compound & space group & theory & result \\
\hline
ScGaGe2 & I4/mmm & r2SCAN & Sc 3d projected DOS at the Fermi level (states/eV per Sc atom) 0.45; Ga 4s projected DOS at the Fermi level (states/eV per Ga atom) 0.050; Ga 4p projected DOS at the Fermi level (states/eV per Ga atom) 0.17; Ge 4s projected DOS at the Fermi level (states/eV per Ge atom) 0.064; Ge 4p projected DOS at the Fermi level (states/eV per Ge atom) 0.22 \\
Y5PtSb2 & Pnma & r²SCAN+rVV10 & Y 4d projected DOS at the Fermi level (states/eV per Y atom) 0.57; Pt 5d projected DOS at the Fermi level (states/eV per Pt atom) 0.089; Sb 5s projected DOS at the Fermi level (states/eV per Sb atom) 0.007; Sb 5p projected DOS at the Fermi level (states/eV per Sb atom) 0.070 \\
Sc4Zr2N3S3 & C2/c & r2SCAN & Sc 3d projected DOS at the Fermi level (states/eV per Sc atom) 0.36; Zr 4d projected DOS at the Fermi level (states/eV per Zr atom) 0.64; N 2p projected DOS at the Fermi level (states/eV per N atom) 0.043; S 3p projected DOS at the Fermi level (states/eV per S atom) 0.038 \\
Ca5GeSi2 & I4/mcm & r2SCAN & Ca 3d projected DOS at the Fermi level (states/eV per Ca atom) 0.15; Ge 4s projected DOS at the Fermi level (states/eV per Ge atom) 0.002; Ge 4p projected DOS at the Fermi level (states/eV per Ge atom) 0.22; Si 3p projected DOS at the Fermi level (states/eV per Si atom) 0.38 \\
CaBiMgO4 & Imma & r2SCAN & Ca 3d projected DOS at the Fermi level (states/eV per Ca atom) 0.056; Bi 6s projected DOS at the Fermi level (states/eV per Bi atom) 0.43; Bi 6p projected DOS at the Fermi level (states/eV per Bi atom) 0.003; O 2p projected DOS at the Fermi level (states/eV per O atom) 0.27 \\
Zr2CoRu & Fm-3m & r2SCAN & Zr 4d projected DOS at the Fermi level (states/eV per Zr atom) 0.46; Co 3d projected DOS at the Fermi level (states/eV per Co atom) 0.18; Ru 4d projected DOS at the Fermi level (states/eV per Ru atom) 0.18 \\
Rb3Ni2Cl8 & C2 & r²SCAN+U+rVV10 & Ni 3d projected DOS at the Fermi level (states/eV per Ni atom) 0.62; Cl 3p projected DOS at the Fermi level (states/eV per Cl atom) 0.28 \\
WFe2P12 & Pbcn & r2SCAN & W 5d projected DOS at the Fermi level (states/eV per W atom) 0.24; Fe 3d projected DOS at the Fermi level (states/eV per Fe atom) 0.050; P 3p projected DOS at the Fermi level (states/eV per P atom) 0.014 \\
BaAuGa3 & Cmcm & r2SCAN & Ba 5d projected DOS at the Fermi level (states/eV per Ba atom) 0.38; Au 5d projected DOS at the Fermi level (states/eV per Au atom) 0.096; Ga 4s projected DOS at the Fermi level (states/eV per Ga atom) 0.064; Ga 4p projected DOS at the Fermi level (states/eV per Ga atom) 0.31 \\
Rh2InGe & Pmmn & r2SCAN & Rh 4d projected DOS at the Fermi level (states/eV per Rh atom) 0.34; In 5s projected DOS at the Fermi level (states/eV per In atom) 0.043; In 5p projected DOS at the Fermi level (states/eV per In atom) 0.32; Ge 4s projected DOS at the Fermi level (states/eV per Ge atom) 0.068; Ge 4p projected DOS at the Fermi level (states/eV per Ge atom) 0.17 \\
Y2CoAuAl4 & Amm2 & r2SCAN & Y 4d projected DOS at the Fermi level (states/eV per Y atom) 0.55; Co 3d projected DOS at the Fermi level (states/eV per Co atom) 0.76; Au 5d projected DOS at the Fermi level (states/eV per Au atom) 0.054; Al 3p projected DOS at the Fermi level (states/eV per Al atom) 0.23 \\
LaY4Cu5 & P4/mmm & r2SCAN & La 5d projected DOS at the Fermi level (states/eV per La atom) 1.18; La 4f projected DOS at the Fermi level (states/eV per La atom) 0.11; Y 4d projected DOS at the Fermi level (states/eV per Y atom) 0.71; Cu 3d projected DOS at the Fermi level (states/eV per Cu atom) 0.098 \\